Q: What does HISS give for one H2O molecule incorporated in a-InGaZnO₄ (intact or as two OH groups) (at a site beside a void where it rests at charge 0 as two hydroxyls, with O bonded to In at 2.15 Å, In at 2.25 Å, Ga at 2.27 Å, and O bonded to Zn at 2.05 Å, Zn at 2.12 Å, In at 2.38 Å) (remark: a learned potential made the glass; not checked against measurements, and a related check on crystals missed; one site in one model)?
A: The relative energy of the two-OH form (intact molecule taken as zero) is -0.27 eV.